Calculated properties

SiTe (silicon monotelluride) (No. 36) by r2SCAN+rVV10 → average volume per atom 28.7 A^3/atom
W3VTi2 (No. 123) by r2SCAN → crystallographic density Dx 12.55 g/cm³, average distance from each atom to its closest neighbor 2.692 angstrom, lattice constant a 3.120 angstrom, cell length c 9.489 angstrom, mean Ti-site bond distance (CN = 14) 2.912 angstrom